formula & case & functional & remark & result \\
\hline
α-cristobalite SiO2 (101) with silanol number α_OH = 4.9 nm⁻² (single silanols) & surface O atom (bonded to Si, and to O of the adsorbate; 2.3 Å below the adsorbate-free surface's top heavy atom) beside adsorbed atomic O, coverage 0.61 per nm² & r2SCAN on r2SCAN+rVV10 geometries & at best metastable, as a reacted form is lower; a bond of the surface opens & Bader atomic charge q(O) in the electronic ground state -0.83 e \\
m-HfO2 & O-O pair (O_i–O_i), charge +2 & r2SCAN & - & net atomic charge from Bader analysis for one O atom 2.7 Å from the center of the defect -0.69 e; average Bader charge of 2 O atoms 2.9 Å from the defect center (lower-valued of 2 types at that distance) -1.33 e; partial charge q from Bader analysis of one O atom 2.9 Å away from the defect center, the higher in signed value of 2 types there -0.71 e; net atomic charge from Bader analysis for one O atom 3.0 Å from the center of the defect -1.27 e; net atomic charge from Bader analysis for one Hf atom 3.6 Å from the center of the defect 2.67 e; net atomic charge from Bader analysis for one O atom 3.8 Å from the center of the defect -1.34 e \\